Calculated properties

## F on O's site in amorphous Ga2O3, at an O site originally bonded to Ga at 1.81 Å, Ga at 1.89 Å, Ga at 1.90 Å, Fermi level at the conduction band minimum, against ½F2 and ½O2
DD-PBE0 results
remark: a learned potential made the glass; not checked against measurements; one site in one model
formation energy (charge +1): 0.94 eV